Computed values

Calculations on the pre-reaction complex of the gas-phase ligand exchange Sn(CH₃)₂Cl₂ + Al(CH₃)₃ → Sn(CH₃)₃Cl + Al(CH₃)₂Cl (total electron spin 0) with ωB97X-D3(BJ) yield a Sn-Cl distance (bond that the reaction breaks) of 2.38 Å, a Sn-Cl Mayer bond order (bond that the reaction breaks) of 0.76, a Al-C distance (bond that the reaction breaks) of 1.98 Å, a Al-C Mayer bond order (bond that the reaction breaks) of 0.97, a Sn-C distance (bond that the reaction forms) of 3.36 Å and a Sn-C Mayer bond order (bond that the reaction forms) of 0.06.